Formula, System, Method, Remark, Result
"hydroxylated α-cristobalite SiO2(101) (single silanols, 4.9 OH/nm²)", "C atom (in C10H28GeO2SbSi2; bonded to 3 H and C; one of 2 alike) of the adsorbed product of the step O-Ge(OEt)3* + Sb(SiMe3)3 → O-Ge(OEt)2(Sb(SiMe3)2)* + SiMe3(OEt) (earlier: Ge(OEt)4 binds at O-H and loses OEt as EtOH), surface coverage 0.61 nm⁻²", PBEsol ΔSCF on r2SCAN+rVV10 geometries, "its lab check passed, but had no case like this; the product may have lower forms; less sure, as electrons probably drifted into a level that the hole pulls down", "C 1s BE (vs. E_vac of the adsorbate-free surface, one-point calibration to experiment) 290.32 eV"
hydroxylated (0001) surface of α-Al2O3 with a bridging OH density of 15.3 nm⁻², "C atom (in C4H10AlO4; bonded to 2 O and 2 C) of the adsorbed product of the step O-AlMe(OiPr)* + O3 → O-AlMe(OCMe2-OOOH)* (earlier: AlMe2(OiPr) monomer binds at O-H and loses Me as CH4), surface coverage 0.73 nm⁻²", r2SCAN ΔSCF on r2SCAN+rVV10 geometries, "its lab check passed, but had no case like this; the product may have lower forms", "C 1s BE (vs. E_vac of the adsorbate-free surface, one-point calibration to experiment) 291.91 eV"
bare Mo(110) surface, "C atom (bonded to 3 H and C; one of 8 alike) of intact adsorbed Ti(OiPr)4, surface coverage 0.65 nm⁻²", PBEsol ΔSCF on r2SCAN+rVV10 geometries, "its lab check passed, but had no case like this", "binding energy of the C 1s photoemission line (zero at the Fermi level, calibrated using one measured line) 285.16 eV"
"4H-SiC(0001), with one OH on each top Si atom", "C atom (in CHF2; bonded to H and 2 F, and to O of the surface) of reacted CF2 (turned into CHF2 (with H from the slab, on O)), coverage 1.02 per nm²", r2SCAN ΔSCF on r2SCAN+rVV10 geometries, an idealized termination; other products may be lower, "C 1s BE (vs. E_vac of the adsorbate-free surface, one-point calibration to experiment) 295.78 eV; binding energy offset of the carbon 1s photoemission peak from the substrate's own peak 8.13 eV; C 1s core-level shift excluding final-state screening, relative to the same line of the substrate 5.83 eV; core-hole screening contribution to the C 1s BE shift relative to the substrate signal 2.30 eV"
(001)-oriented monoclinic HfO2 after surface hydroxylation (7.6 × 10¹⁴ OH/cm² in bridging sites), "C atom (in C2H5Zn; bonded to 3 H and C) of the adsorbed product of the step O-H* + ZnEt2 → O-ZnEt* + C2H6, surface coverage 0.95 nm⁻²", HSE06 ΔSCF on r2SCAN+rVV10 geometries, "its lab check passed, but had no case like this; the product may have lower forms", "C 1s BE (vs. E_vac of the adsorbate-free surface, one-point calibration to experiment) 289.37 eV"
"hydroxylated hexagonal La2O3(0001), with 10.0 OH per nm²", "C atom (in C2H5Al; bonded to 2 H, C and Al) of the adsorbed product of the step O-H* + O-AlEt2* → (O)2AlEt* + C2H6 (earlier: AlEt3 monomer binds at O-H and loses Et as C2H6), coverage 0.83 per nm²", r2SCAN ΔSCF on r2SCAN+rVV10 geometries, "its lab check passed, but had no case like this; one of several forms of this termination; the surface is metastable, as it has a lower form; the product may have lower forms; a little less sure, as it converged slowly", "C 1s BE (vs. E_vac of the adsorbate-free surface, one-point calibration to experiment) 287.27 eV"
clean silicon (111) surface with its 2×2 adatom–rest-atom reconstruction, "C atom (in C5H7O2; bonded to H and 2 C) of reacted acetylacetone (enol) (split into C5H7O2 (on Si) and H (on Si)), surface coverage 0.65 nm⁻²", HSE06 ΔSCF on r2SCAN+rVV10 geometries, "the real surface's full reconstruction is left out; other products may be lower; less sure, as electrons probably drifted into a level that the hole pulls down", "C 1s BE (vs. E_vac of the adsorbate-free surface, one-point calibration to experiment) 289.91 eV"
"Ir(111), with a quarter layer of O in fcc hollows (2×2)", "C atom (bonded to 3 H and N; one of 2 alike) of intact adsorbed SiH3(NMe2), coverage 0.98 per nm²", RPBE ΔSCF on r2SCAN+rVV10 geometries, "its lab check passed, but had no case like this; at best metastable, as a reacted form is lower", "binding energy of the C 1s photoemission line (zero at the Fermi level, calibrated using one measured line) 285.12 eV"
bare InP(110), "C atom (bonded to H and 2 C; one of 3 alike) of intact adsorbed pyridine, coverage 0.68 per nm²", r2SCAN ΔSCF on r2SCAN+rVV10 geometries, "its lab check passed, but had no case like this; less sure, as electrons probably drifted into a level that the hole pulls down", "C 1s BE (vs. E_vac of the adsorbate-free surface, one-point calibration to experiment) 290.38 eV"
bare Al(111), "C atom (bonded to H, 2 C and Co; one of 2 alike) of intact adsorbed CoCp(CO)2, coverage 0.91 per nm²", r2SCAN ΔSCF on r2SCAN+rVV10 geometries, "its lab check passed, but had no case like this; partly dissociated, with a bond stretched by over 18%", "binding energy of the C 1s photoemission line (zero at the Fermi level, calibrated using one measured line) 284.25 eV"
"(0001) face of wurtzite-structure ZnO after hydroxylation, carrying 5.6 OH bridges per nm²", "C atom (in C6H15InN; bonded to 2 H, C and In) of the adsorbed product of the step O-H* + InMe2(dmp) → O-InMe(dmp)* + CH4 (dmp = 3-dimethylaminopropyl), surface coverage 0.92 nm⁻²", PBEsol ΔSCF on r2SCAN+rVV10 geometries, "its lab check passed, but had no case like this; the slab has an unscreened polarization field; the slab's own field lowers the top's lines by roughly 0.2 eV against the substrate's; the product may have lower forms", "C 1s BE (vs. E_vac of the adsorbate-free surface, one-point calibration to experiment) 287.30 eV"
hydroxylated bixbyite Y2O3(111) substrate with 3.1 × 10¹⁴ bridging OH groups/cm², "C atom (in CHO2; bonded to H and 2 O) of reacted HCOOH (split into CHO2 (on Y) and H (on O)), surface coverage 0.52 nm⁻²", r2SCAN ΔSCF on r2SCAN+rVV10 geometries, "its lab check passed, but had no case like this; other products may be lower; less sure, as electrons probably drifted into a level that the hole pulls down", "C 1s BE (vs. E_vac of the adsorbate-free surface, one-point calibration to experiment) 292.63 eV"
bare Ta(110) surface, "C atom (bonded to 3 H and C; one of 2 alike) of intact adsorbed iPrOH, surface coverage 0.81 nm⁻²", r2SCAN ΔSCF on r2SCAN+rVV10 geometries, "at best metastable, as a reacted form is lower", "binding energy of the C 1s photoemission line (zero at the Fermi level, calibrated using one measured line) 285.38 eV"
"bare NiSi(010), in the setting Pnma, whose b is the shortest axis", "C atom (in C6H18N3Sn; bonded to 3 H and N; one of 6 alike) of reacted Sn(NMe2)4 (split into C6H18N3Sn (on Ni and Si) and C2H6N (on Si)), coverage 0.44 per nm²", RPBE ΔSCF on r2SCAN+rVV10 geometries, "its lab check passed, but had no case like this; the thin slab distorts; the surface is metastable, as it has a lower form; other products may be lower", "binding energy of the C 1s photoemission line (zero at the Fermi level, calibrated using one measured line) 285.60 eV"
"AlN(10-10), with one OH on each top Al and one H on each top N", "C atom (in C6H18N3Ti; bonded to 3 H and N; one of 6 alike) of the adsorbed product of the step O-H* + Ti(NMe2)4 → O-Ti(NMe2)3* + HNMe2, coverage 1.08 per nm²", r2SCAN ΔSCF on r2SCAN+rVV10 geometries, "its lab check passed, but had no case like this; the surface is metastable, as it has a lower form; the product may have lower forms", "C 1s BE (vs. E_vac of the adsorbate-free surface, one-point calibration to experiment) 290.66 eV"
bare Co(0001), "C atom (in C11H10Co2O5; bonded to O and Co, and to Co of the surface) of the adsorbed product of the step CCTBA → CO* + C11H10Co2O5* (CCTBA dissociates at its Co-C bond), coverage 1.19 per nm²", RPBE ΔSCF on r2SCAN+rVV10 geometries, "its lab check passed, but had no case like this; the product may have lower forms", "binding energy of the C 1s photoemission line (zero at the Fermi level, calibrated using one measured line) 285.51 eV"
"Si0.5Ge0.5(100)-(2×1), with one Cl on each dimer atom", "C atom (in C8H24HfN4; bonded to 3 H and N; C-N 1.48 Å; one of 2 alike) of reacted Hf(NMe2)4 (turned into C8H24ClHfN4 (with Cl from the slab, on Si)), coverage 0.82 per nm²", HSE06 ΔSCF on r2SCAN+rVV10 geometries, "its lab check passed, but had no case like this; one random arrangement of the alloy; other products may be lower", "C 1s BE (vs. E_vac of the adsorbate-free surface, one-point calibration to experiment) 290.64 eV"
bare Ru(0001) surface, "C atom (in C14H18Ru; bonded to H, 2 C and Ru; one of 4 alike) of reacted Ru(EtCp)2 (rearranged), surface coverage 0.99 nm⁻²", r2SCAN ΔSCF on r2SCAN+rVV10 geometries, "its lab check passed, but had no case like this; other products may be lower", "binding energy of the C 1s photoemission line (zero at the Fermi level, calibrated using one measured line) 284.47 eV"
pristine β-Si3N4(10-10), "C atom (in C5H7O2; bonded to O and 2 C; one of 2 alike) of reacted acetylacetone (enol) (split into C5H7O2 (on Si) and H (on N)), surface coverage 0.76 nm⁻²", r2SCAN ΔSCF on r2SCAN+rVV10 geometries, "its lab check passed, but had no case like this; other products may be lower; less sure, as electrons probably drifted into a level that the hole pulls down", "C 1s BE (vs. E_vac of the adsorbate-free surface, one-point calibration to experiment) 292.40 eV"
bare W(110) surface, "C atom (in CH2; bonded to 2 H, and to 3 W of the surface) of the adsorbed product of the step Me* → CH2* + H* (earlier: Me is adsorbed alone), surface coverage 0.88 nm⁻²", PBEsol ΔSCF on r2SCAN+rVV10 geometries, "its lab check passed, but had no case like this; the product may have lower forms", "binding energy of the C 1s photoemission line (zero at the Fermi level, calibrated using one measured line) 283.77 eV"
clean (100) facet of the cubic polymorph of TaN (distorted structure), "C atom (bonded to 3 H and C; one of 2 alike) of intact adsorbed ZnEt2, surface coverage 0.65 nm⁻²", RPBE ΔSCF on r2SCAN+rVV10 geometries, "its lab check passed, but had no case like this; the thin slab distorts; the surface is metastable, as it has a lower form; the slab is probably too thin, so it may be 0.4 eV off", "binding energy of the C 1s photoemission line (zero at the Fermi level, calibrated using one measured line) 285.49 eV"
monoclinic-phase HfO2(001) capacitor with Ti3AlC(001) electrodes, C atom (bonded to 6 Ti at 2.02 to 2.15 Å; 3.0 Å from the defect's centre; 2.1 Å into the electrode from the electrode's other outer plane) at interstitial F (4.1 Å into the electrode from the electrode's outer plane) in a stack, PBEsol ΔSCF on r2SCAN geometries, atoms' shifts narrowly missed their lab check; one small model of the interface; the stack's own moments are left out, "C 1s CEBE (zero at EF, scale calibrated to one measured line) 282.40 eV; ΔEB(C 1s) relative to the electrode-interior average without the defect 0.06 eV; initial-state contribution to the C 1s core-level shift relative to the mean line position inside the electrode without the defect 0.05 eV; final-state (FS) part of the carbon 1s photoemission shift from the average line inside the electrode before the defect is introduced 0.01 eV"
"fully NH-covered TiN(111), with NH on the N sites that continue the bulk lattice", "C atom (in CO2; bonded to 2 O, and to N of the surface) of reacted CO2 (turned into CHNO2 (with NH from the slab, on Ti)), surface coverage 1.08 nm⁻²", PBEsol ΔSCF on r2SCAN+rVV10 geometries, "its lab check passed, but had no case like this; an idealized termination; other products may be lower", "binding energy of the C 1s photoemission line (zero at the Fermi level, calibrated using one measured line) 287.84 eV"
clean GaN(10-10), "C atom (in C4H10AlO; bonded to 3 H and Al) of reacted AlMe2(OiPr) (split into C4H10AlO (on Ga and N) and CH3 (on Ga)), surface coverage 1.01 nm⁻²", PBEsol ΔSCF on r2SCAN+rVV10 geometries, "its lab check passed, but had no case like this; other products may be lower", "C 1s BE (vs. E_vac of the adsorbate-free surface, one-point calibration to experiment) 288.88 eV"
bare (111) slab of bixbyite-phase In2O3, "C atom (bonded to H and 2 C) of intact adsorbed acetylacetone (enol), surface coverage 0.56 nm⁻²", r2SCAN ΔSCF on r2SCAN+rVV10 geometries, "at best metastable, as a reacted form is lower", "C 1s BE (vs. E_vac of the adsorbate-free surface, one-point calibration to experiment) 288.67 eV"
(-111)-oriented monoclinic ZrO2 after surface hydroxylation (4.5 × 10¹⁴ OH/cm² in bridging sites), "C atom (bonded to 4 C) of intact adsorbed tBuCOOH, surface coverage 0.75 nm⁻²", r2SCAN ΔSCF on r2SCAN+rVV10 geometries, "its lab check passed, but had no case like this; at best metastable, as a reacted form is lower", "C 1s BE (vs. E_vac of the adsorbate-free surface, one-point calibration to experiment) 290.61 eV"
bare GaAs(110), "C atom (bonded to F and 2 C; one of 2 alike) of intact adsorbed hexafluorobutadiene, coverage 0.74 per nm²", HSE06 ΔSCF on r2SCAN+rVV10 geometries, "its lab check passed, but had no case like this; less sure, as electrons probably drifted into a level that the hole pulls down", "C 1s BE (vs. E_vac of the adsorbate-free surface, one-point calibration to experiment) 291.98 eV"
"fluorine-terminated anatase TiO2(101) (5.2 terminal F/nm², 5.2 bridging F/nm²)", "C atom (bonded to H and 2 O) of intact adsorbed HCOOH, surface coverage 0.86 nm⁻²", r2SCAN ΔSCF on r2SCAN+rVV10 geometries, "its lab check passed, but had no case like this; less sure, as electrons probably drifted into a level that the hole pulls down", "C 1s BE (vs. E_vac of the adsorbate-free surface, one-point calibration to experiment) 296.08 eV"
bare zinc-blende ZnS(110), "C atom (bonded to 3 H and C) of intact adsorbed EtOH, surface coverage 0.82 nm⁻²", PBEsol ΔSCF on r2SCAN+rVV10 geometries, "its lab check passed, but had no case like this", "C 1s BE (vs. E_vac of the adsorbate-free surface, one-point calibration to experiment) 290.60 eV"
amorphous Ta2O5 bearing 4.7 OH groups per square nanometer, "C atom (in CH3Al; bonded to 3 H and Al) of the adsorbed product of the step O-H* + O-AlMe2* → (O)2AlMe* + CH4 (earlier: AlMe3 monomer binds at O-H and loses Me as CH4), surface coverage 0.79 nm⁻²", r2SCAN ΔSCF on r2SCAN+rVV10 geometries, "its lab check passed, but had no case like this; one small patch, and a learned potential made the glass; the surface is metastable, as it has a lower form; the product may have lower forms", "C 1s BE (vs. E_vac of the adsorbate-free surface, one-point calibration to experiment) 288.20 eV"
bare Cu(111) surface, "C atom (bonded to 2 H and C, and to 3 Cu of the surface) of intact adsorbed C2H5, surface coverage 1.14 nm⁻²", RPBE ΔSCF on r2SCAN+rVV10 geometries, -, "binding energy of the C 1s photoemission line (zero at the Fermi level, calibrated using one measured line) 283.78 eV"
bare Cu2O(111), "C atom (in CH3AlCl; bonded to 3 H and Al) of reacted AlMe2Cl (split into CH3AlCl (on Cu and O) and CH3O (with O from the slab, with no bond to the surface)), coverage 0.81 per nm²", HSE06 ΔSCF on r2SCAN+rVV10 geometries, "its lab check passed, but had no case like this; another termination may be more stable; the surface is metastable, as it has a lower form; other products may be lower", "C 1s BE (vs. E_vac of the adsorbate-free surface, one-point calibration to experiment) 289.14 eV"